## orthorhombic lithium metagermanate (space group Cmc21)
optB86b-vdW results
remark: doubtful: it includes the strain energy of another functional's geometry
energy of formation: -2.09 eV per atom

## hexagonal Na3Li3Bi2 (space group P-6m2)
PBE results
energy of formation: -0.40 eV per atom

## Cu3ZnPd2 (space group P-3m1)
PBE results
remark: doubtful: it includes the strain energy of another functional's geometry
energy of formation: -0.15 eV per atom

## LaBi3Se4 (space group Pm-3m)
PET-OMat-S (machine-learned potential) results
energy of formation: -0.61 eV per atom

## cinnabar-type cadmium telluride
PBEsol results
remark: doubtful: it includes the strain energy of another functional's geometry
energy of formation: -0.24 eV per atom
experiment: CdTe (F-43m): formation enthalpy -24.1 kcal/mol

## tetragonal Ti2NbN3 (space group I4/mmm)
r²SCAN results
energy of formation: -1.70 eV per atom

## Sb4Se3Te3 (space group C2/m)
PBEsol+D3(BJ) results
remark: doubtful: it includes the strain energy of another functional's geometry
energy of formation: -0.17 eV per atom

## monoclinic HfZrTi2Ge4Si4 (space group C2)
PET-OMAD-S (machine-learned potential) results
energy of formation: -0.57 eV per atom

## cubic MgLuLi2 (space group Fm-3m)
PBE results
energy of formation: 0.10 eV per atom

## C14 Laves phase LuOs2
r²SCAN results
energy of formation: -0.43 eV per atom

## Hf3Co2RuB3 (space group Amm2)
PBEsol results
energy of formation: -0.74 eV per atom

## Au3AgIn (space group P3m1)
PET-OMAD-S (machine-learned potential) results
energy of formation: -0.04 eV per atom

## trigonal SrInCdSb2 (space group P3m1)
MACE-MPA-0 (machine-learned potential) results
energy of formation: -0.45 eV per atom

## orthorhombic Nb2MoN3 (space group Cmcm)
PET-MAD-S 1.6 (machine-learned potential) results
energy of formation: -0.98 eV per atom

## monoclinic SrLaI4 (space group C2/c)
PET-OMat-S (machine-learned potential) results
energy of formation: -1.68 eV per atom

## half-Heusler MnPtSb
PET-OMat-S (machine-learned potential) results
energy of formation: -0.38 eV per atom

## In2Al5GaO12 (space group P1)
PBE results
energy of formation: -2.46 eV per atom

## monoclinic W2MoPtTe8 (space group Pm)
PBE results
remark: doubtful: it includes the strain energy of another functional's geometry
energy of formation: -0.05 eV per atom

## monoclinic Mg3Al2Cd2 (space group Cm)
optB86b-vdW results
remark: doubtful: it includes the strain energy of another functional's geometry
energy of formation: 0.02 eV per atom

## tetragonal BaSr2PbO (space group P4/mmm)
r²SCAN results
energy of formation: -1.60 eV per atom

## MnCo3B4 (space group Pm)
SevenNet-0 (machine-learned potential) results
energy of formation: -0.43 eV per atom

## monoclinic In3Al3P3SbAs2 (space group Pm)
PBE results
energy of formation: -0.33 eV per atom

## orthorhombic Hg2Mg5ZnS4Se4 (space group Imm2)
PBEsol results
energy of formation: -0.94 eV per atom

## tetragonal HfTiC2 (space group P4/mmm)
PW91 results
remark: doubtful: it includes the strain energy of another functional's geometry
energy of formation: -0.90 eV per atom

## tetragonal CaBe2Ge2 (space group P4/nmm)
r²SCAN results
remark: doubtful: it includes the strain energy of another functional's geometry
energy of formation: -0.30 eV per atom

## trigonal Ga12TeS5Se6 (space group P31m)
PET-OMAD-S+D3(BJ) (machine-learned potential) results
energy of formation: -0.57 eV per atom

## orthorhombic WMoTe4 (space group Pmma), two-dimensional structure, 1 monolayer
PBEsol results
remark: doubtful: it includes the strain energy of another functional's geometry
energy of formation: -0.05 eV per atom

## monoclinic WMoC (space group P21/c)
PET-MAD-S 1.6 (machine-learned potential) results
energy of formation: -0.10 eV per atom

## orthorhombic Sc3AlInN5 (space group Imm2)
r²SCAN results
remark: doubtful: it includes the strain energy of another functional's geometry
energy of formation: -1.51 eV per atom

## rhombohedral InAl3O6 (space group R3)
PBE results
energy of formation: -2.60 eV per atom

## rhombohedral BiSbSeTe2 (space group R3m), two-dimensional structure, 1 monolayer
LDA results
energy of formation: -0.11 eV per atom

## hexagonal TiCo6Si5Ge (space group P-6m2)
PBEsol results
energy of formation: -0.58 eV per atom